Calculated properties

B<sub>3</sub>Nb<sub>2</sub> [Cmcm], (001) slab, film 6.2 angstroms in thickness
functional: r²SCAN
mean nearest-neighbor separation: 2.017 Å
geometric slab thickness excluding atomic radii: 4.660 Å
minimum distance between any two atoms: 1.762 Å

Ag<sub>3</sub>Sn [P6<sub>3</sub>/mmc], (0001) slab, film 9.5 angstroms in thickness
functional: r²SCAN
mean nearest-neighbor separation: 2.926 Å
geometric slab thickness excluding atomic radii: 7.279 Å
minimum distance between any two atoms: 2.911 Å

CsBr3 [Pnma], (010) surface, 13.1 Å film
functional: HSE06
mean nearest-neighbor separation: 2.807 Å
geometric slab thickness excluding atomic radii: 10.49 Å
minimum distance between any two atoms: 2.458 Å

Ge<sub>2</sub>HfNi<sub>3</sub> [P6<sub>3</sub>/mmc], (10-10) slab, film 7.0 angstroms in thickness
functional: r²SCAN
mean nearest-neighbor separation: 2.423 Å
geometric slab thickness excluding atomic radii: 5.728 Å
minimum distance between any two atoms: 2.313 Å